First-principles data

vdW-DF-C09 run on ordered Cd0.2Zn0.8S0.6Te0.4 [R3m, rhombohedral] finished: CBM effective mass = 0.11 m_e
GW (G₀W₀@HSE06) run on ordered In1.5Al0.5O3 [P-6m2, hexagonal], +0.8% [11-20] uniaxial strain finished: theoretical Eg = 3.33 eV
LAK run on rutile iridium oxide, ε_biax = -3.6% in the (110) plane finished: density of states within about 0.2 eV of the Fermi energy = 0.443 states/eV per atom
SevenNet-l3i5 (machine-learned potential) run on OsBi2 intermetallic [Pnnm, orthorhombic] finished: volume = 24.4 A^3/atom
r²SCAN+D3(BJ) run on CsKS2 [Imm2] finished: volume = 37.7 A^3/atom
DD-r²SCANH run on K2PbZnF6 [Fm-3m] finished: theoretical smallest valence-to-conduction band gap at the same k-point = 8.450 eV
HSE06 hybrid DFT run on germanium monoxide (GeO) [P4/nmm, tetragonal] finished: theoretical Eg = 2.69 eV
SevenNet-0 (machine-learned potential) run on Ca4Au4BiSb3 [P-43m] finished: formation enthalpy = -0.81 eV per atom
SG4 run on zinc titanium nitride (ZnTiN2) [I-42d, tetragonal], +4.5% (001) biaxial strain, out-of-plane dimension fixed finished: elastic strain energy = 47.41 meV atom⁻¹, mean in-plane stress σ∥ (positive = tensile) = 13.19 GPa
HSE06 hybrid DFT run on yttrium indium nitride Y5InN6 [P2/m, monoclinic], ε_biax = +2.4% in the (010) plane finished: theoretical Eg = 1.55 eV
DFT (PBEsol) run on ordered Sr0.75Ca0.25F2 [I4/mmm, tetragonal] finished: theoretical smallest valence-to-conduction band gap at the same k-point = 6.926 eV
PET-OMat-S (machine-learned potential) run on VPdGeSi [Pmn21] finished: bulk modulus B0 = 125 GPa